Simulation summary

OFR2 gives CePt₄In (space group F4̄3m) (biaxial ε_∥ = -2%, (001) plane) (remark: doubtful: the average over energy may be far from the value at the Fermi level itself, and can even change the other way) a density of states within about 0.2 eV of the Fermi level of 0.803 states/eV per atom.

HSE gives Nb2Fe3Mo (space group R-3m) a density of states within about 0.2 eV of the Fermi level of 0.776 states/eV per atom.

AM05 predicts that L12 Ni₃Si (biaxial ε_∥ = +2%, (110) plane) has a density of states within about 0.2 eV of the Fermi level of 0.575 states/eV per atom, a mean Fermi velocity of 1.474 10⁵ m/s, an energy relative to the unstrained cell of 12.15 meV/atom and a mean in-plane stress, positive in tension of 9.242 GPa.

rev-vdW-DF2 gives NbW₇ (space group P4/mmm) (under 16 GPa pressure) a density of states within about 0.2 eV of the Fermi level of 0.376 states/eV per atom.

GGA-PBEsol gives Co3Zn2 (space group P4/mmm) (remark: doubtful) a density of states within about 0.2 eV of the Fermi level of 1.393 states/eV per atom and a spin polarisation near the Fermi level of -73.67 %.

GGA-PBEsol predicts that TiAuIn₂ (space group P4/mmm) has a density of states within about 0.2 eV of the Fermi level of 0.534 states/eV per atom and a mean Fermi velocity of 4.397 10⁵ m/s.

r2SCAN-L predicts that MgLa₃Ru (space group Pm3̄m) has a density of states within about 0.2 eV of the Fermi level of 0.999 states/eV per atom.

r²SCAN gives CuV2Si2 (space group P4/mbm) a density of states within about 0.2 eV of the Fermi level of 1.035 states/eV per atom.

HSE gives Ti₃CoBi (space group P2₁/m) a density of states within about 0.2 eV of the Fermi level of 0.400 states/eV per atom.

GGA-PBEsol predicts that Sc₃ZnN (space group Cmcm) has a density of states within about 0.2 eV of the Fermi level of 0.961 states/eV per atom.

r²SCAN predicts that LaCd2SiN (space group Cmcm) has a density of states within about 0.2 eV of the Fermi level of 0.173 states/eV per atom.

r²SCAN predicts that MoFeIr₂ (space group P4/mmm) (uniaxial strain ε = -1.2% along [001]) has a density of states within about 0.2 eV of the Fermi level of 0.644 states/eV per atom, a mean Fermi velocity of 4.264 10⁵ m/s, an energy relative to the unstrained cell of 2.695 meV/atom and a uniaxial stress, positive in tension of -5.240 GPa.

GGA-PBEsol gives Mo₃Co₃Pt₂ (space group Pmm2) a density of states within about 0.2 eV of the Fermi level of 1.006 states/eV per atom, a spin polarisation near the Fermi level of -32.57 % and a largest spin moment on one atom of 1.690 μB.

optB88-vdW gives Ag₂CeN₂ (space group P3̄m1) a density of states within about 0.2 eV of the Fermi level of 0.183 states/eV per atom.

r2SCAN+D3(BJ) predicts that MgHg2ZnO4 (space group Pmm2) has a density of states within about 0.2 eV of the Fermi level of 0.103 states/eV per atom.

BEEF-vdW gives CoNi₃Sn₂ (space group P3̄m1) (biaxial ε_∥ = -2.4%, (0001) plane) a density of states within about 0.2 eV of the Fermi level of 0.642 states/eV per atom.